Computed values

Task: estimate the ωB97M-V/SMD//B3LYP-D4 result for the aqueous cleavage of the Sn-O bond of Sn(OH)3-OZn(OH)(H2O)2 (a cluster model of an oxide of In, Ga, Zn or Sn, such as IGZO or ITO) by H3PO4 (3 further explicit waters, etchant at 1 mol/L, a path on which the metal first binds the new group) (remark: this method missed its lab check; no saddle was found, so a constrained structure stands in for it; includes the metal's uptake of water; the metal may hold too few waters; forms with a further bridge, which can be much lower, were left out).
Answer: electronic energy of TS1 (Sn–O bond formation) relative to the isolated reactants -177.2 kJ mol⁻¹

Q: What does rev-vdW-DF2 give for the transition state for diffusion of O into the Si-terminated Mo3Si(110) surface (the most weakly bound atom of an adsorbed layer of 4.4 O atoms/nm² (3 per cell), with the others left on the surface, between its most stable site up to 2.15 Å deep and that 2.15 to 4.3 Å deep)?
A: The z(O) − z(top atoms of clean surface) is -4.17 angstrom, the distance from the oxygen atom to its nearest silicon neighbor is 1.69 angstrom, the distance from the oxygen atom to its nearest molybdenum neighbor is 2.03 angstrom, the distance between O and its nearest O neighbour in the adsorbed layer is 5.98 angstrom and the Bader charge of the oxygen atom is -1.44 e.